{"formula": "orthorhombic BaCaMgBi2", "sg": "Cmc21", "xc": "r2SCAN+rVV10 and r2SCAN", "frequency of the strongest IR mode [cm⁻¹]": 156, "maximum IR mode intensity [km/mol]": 295, "total infrared absorption intensity [km/mol]": 1072, "max. polar LO freq. [cm⁻¹]": 249}
{"formula": "AgIrTeO6", "sg": "P-31c", "xc": "DFT (r2SCAN)", "average second-order on-site IFC of Ag atoms [N/m]": 66, "average second-order on-site IFC of Ir atoms [N/m]": 632, "average second-order on-site IFC of Te atoms [N/m]": 518, "average second-order on-site IFC of O atoms [N/m]": 205}
{"formula": "AlB2-type yttrium disilicide", "xc": "DFT (r2SCAN)", "elastic compliance sum S11 + S12 at 0 K [1/TPa]": 5.24, "compliance coefficient S13 (0 K) [1/TPa]": -1.88, "compliance coefficient S33 (0 K) [1/TPa]": 8.52}
{"formula": "RbCrUO6(OH)·H2O", "sg": "P21/c", "xc": "DFT (r2SCAN)", "one-dimensional rms displacement of Rb atoms at 0 K [Å]": 0.060, "one-dimensional rms displacement of Cr atoms at 0 K [Å]": 0.044, "one-dimensional rms displacement of U atoms at 0 K [Å]": 0.033, "one-dimensional rms displacement of O atoms at 0 K [Å]": 0.073, "one-dimensional rms displacement of H atoms at 0 K [Å]": 0.150}
{"formula": "Mo2GaC MAX phase", "case": "absolute temperature 600 K", "xc": "DFT (r2SCAN)", "50% quantile of the κL-weighted phonon frequency distribution [cm⁻¹]": 112, "90% quantile of the κL-weighted phonon frequency distribution [cm⁻¹]": 223}
{"formula": "BaBe2N2", "sg": "I4/mcm", "case": "at 600 K", "xc": "DFT (r2SCAN)", "median speed of the phonons responsible for heat conduction along the hardest heat-flow direction [km/s]": 2.5, "median τph (heat carriers, lowest-κ direction) [ps]": 4.2}
{"formula": "rhombohedral Ga7Te10", "sg": "R32", "xc": "r2SCAN+rVV10", "average second-order on-site IFC of Ga atoms [N/m]": 124, "average second-order on-site IFC of Te atoms [N/m]": 106}
{"formula": "hexagonal LaPt2B", "sg": "P6222", "xc": "DFT (r2SCAN)", "average La vibrational frequency ωav [cm⁻¹]": 113, "average Pt vibrational frequency ωav [cm⁻¹]": 91, "average B vibrational frequency ωav [cm⁻¹]": 499}
{"formula": "tetragonal Ag2GaBO4", "sg": "I-4", "case": "holes", "xc": "HSE06 + spin-orbit coupling", "Seebeck coefficient at 900 K and a carrier concentration of 1e+18 cm⁻³ [uV/K]": 874, "Seebeck coefficient at 900 K and a carrier concentration of 1e+19 cm⁻³ [uV/K]": 675, "Seebeck coefficient at 900 K and a carrier concentration of 1e+20 cm⁻³ [uV/K]": 477, "Seebeck coefficient at 900 K and a carrier concentration of 1e+21 cm⁻³ [uV/K]": 278}
{"formula": "tetragonal Sr2InTaO6", "sg": "I4/m", "case": "electrons in the conduction band", "xc": "r2SCAN + spin-orbit coupling", "Seebeck coefficient at 600 K and a carrier concentration of 1e+18 cm⁻³ [uV/K]": -635, "Seebeck coefficient at 600 K and a carrier concentration of 1e+19 cm⁻³ [uV/K]": -437, "Seebeck coefficient at 600 K and a carrier concentration of 1e+20 cm⁻³ [uV/K]": -250, "Seebeck coefficient at 600 K and a carrier concentration of 1e+21 cm⁻³ [uV/K]": -114}
{"formula": "tetragonal Ca4SbAsO", "sg": "I4mm", "xc": "DFT (r2SCAN)", "Ca–O nearest-neighbor distance [Å]": 2.30, "Ca–As nearest-neighbor distance [Å]": 2.95, "Ca–Sb nearest-neighbor distance [Å]": 3.18}
{"formula": "cubic Ca3In2Si3O12", "sg": "Ia-3d", "xc": "DFT (r2SCAN)", "ε(0)": 9.6}